| Formula | Symmetry | System | Functional | Remark | Result |
|---|---|---|---|---|---|
| Sc2Mn3Ir | P63/mmc | - | r2SCAN + spin-orbit coupling | - | μ_orb of Ir (spins ∥ [210]) -0.019 μ_B; Sc orbital moment for magnetization along the b axis -0.004 μ_B; Mn orbital moment for magnetization along the b axis 0.017 μ_B; Ir orbital moment for magnetization along the b axis 0.009 μ_B |
| AsAuBi2 | #160 | 197Au Mössbauer spectrum | r2SCAN+rVV10 | - | QS(Au) -0.72 mm/s; electric field gradient Vzz at Au -6.82 ×10²¹ V/m²; (Vxx − Vyy)/Vzz at the Au site 0.00 |
| zinc-blende InSb | - | antisite Sb on the In sublattice (SbIn) | HSE06 hybrid DFT | further charges may be stable | ε(+1/+2) − Ev 0.27 eV; Ec − ε(+1/+2) 0.09 eV |
| AsCoCr | #62 | - | r2SCAN + spin-orbit coupling | - | magnetocrystalline anisotropy K 0.20 MJ/m³; MAE 0.025 meV per magnetic atom; μ₀H_K 1.7 T; magnetic hardness parameter √(K/(μ₀M_s²)) 1.72; theoretical (BH)_max 17 kJ/m³ |
| PdTi4V | #12 | - | r2SCAN + spin-orbit coupling | - | orbital moment of V with magnetisation in the [0.02 0.02 1] direction -0.022 μ_B; orbital moment of V with magnetisation in the [1 −0.02 0.46] direction -0.020 μ_B |
| O2SeSm2 | #164 | - | r2SCAN meta-GGA | - | energy above the convex hull 0.0 meV per atom |
| Ir2Mg2Nb | #65 | - | r2SCAN meta-GGA | - | electric field gradient Vzz at Ir 5.52 ×10²¹ V/m²; (Vxx − Vyy)/Vzz at the Ir site 0.43; magnitude of the Ir quadrupole coupling constant 109 MHz; position of the highest-frequency peak in the iridium NQR spectrum 56.1 MHz |
| SrAlF5 | P21/c | interstitial F, in the growth that favours it most | r2SCAN with HSE06 band edges | - | formation energy with the Fermi level at midgap -0.24 eV |
| CaCs2F6Rb | #225 | - | HSE06 hybrid DFT | - | largest magnitude of the magnetisation integrated over one F-centred atomic sphere 0.18 μ_B |
| Ag2As2O7 | Fd-3m | - | r2SCAN meta-GGA | - | one-dimensional rms displacement of Ag atoms at 298 K 0.073 Å; one-dimensional rms displacement of As atoms at 298 K 0.053 Å; one-dimensional rms displacement of O atoms at 298 K 0.079 Å |
| B2MgO5Sr | #14 | antisite Mg on the Sr sublattice (MgSr), at the allowed chemical potentials that minimize its formation energy | r2SCAN with HSE06 band edges | - | E_f(q = +2, EF = E_VBM) 0.94 eV; E_f(q = +1, EF = E_VBM) -0.03 eV |
| FeBO3 | P21/c | - | r2SCAN + spin-orbit coupling | - | Fe orbital moment for magnetization along the b axis 0.018 μ_B; orbital moment of Fe with magnetisation in the [1 0 0.31] direction 0.017 μ_B |
| glassy Hf0.1667Si0.1667O0.6667 | - | Cr substitutional on Hf (CrHf) | HSE06 hybrid DFT | this method missed its lab check; a learned potential made the glass; often inside a band | trap level σ over sites (vertical transition -1 → -2, energies from Ev) 0.43 eV |
| As2CaCs3O8 | #12 | - | r2SCAN shifted to the HSE06 gap | - | real refractive index (589 nm) 1.30 |
| La4Ir2Ag | R-3m | 193Ir Mössbauer spectrum | r2SCAN+rVV10 | - | QS(Ir) -0.47 mm/s; electric field gradient Vzz at Ir -3.07 ×10²¹ V/m²; (Vxx − Vyy)/Vzz at the Ir site 0.00 |
| C2/c Bi2Se3O10(100) deposited on P4_2/nmc HfO2(100) | - | - | r2SCAN+rVV10 with HSE06 band edges | this method missed its lab check | valence band offset of Bi2Se3O10 with respect to HfO2 -0.13 eV; conduction band offset of Bi2Se3O10 with respect to HfO2 -1.99 eV |
| P3V5 | #193 | - | r2SCAN meta-GGA | - | volume scaling exponent of the magnetic moment 22.4 |
| CoFeGe2Y | #119 | - | r2SCAN meta-GGA | - | closest Co–Ge contact distance 2.38 Å; closest Fe–Ge contact distance 2.38 Å; closest Y–Ge contact distance 3.09 Å |
| NaCoCl4 | P-1 | - | r2SCAN+U | - | m*h (24° off [10−1]) 5.2 m₀; m*h (21° off [111]) 9.7 m₀; m*h (6° off [1−11]) 18 m₀ |
| SSe3Zn4 | #160 | holes in the valence band | HSE06 + spin-orbit coupling | - | max. power factor/τ (T = 300 K) 4.1 ×10¹⁰ W/(m K² s); max. power factor/τ (T = 600 K) 15 ×10¹⁰ W/(m K² s); max. power factor/τ (T = 900 K) 32 ×10¹⁰ W/(m K² s) |
| vertical TeO2/Bi2Se3 heterostructure of monolayers | - | - | r2SCAN+rVV10 with HSE06 band edges | - | conduction band offset of TeO2 with respect to Bi2Se3 2.523 eV |
| BaPdPtSr | #38 | - | r2SCAN meta-GGA | - | (Vxx − Vyy)/Vzz at the Sr site 0.24 |
| Ca2IrO6Ru | #12 | - | r2SCAN meta-GGA | - | Néel transition temperature 65 K |
| AgTaO3 | R-3c | V on Ta's site | r2SCAN with HSE06 band edges | further charges may be stable | Ec − ε(-3/-2) 0.34 eV |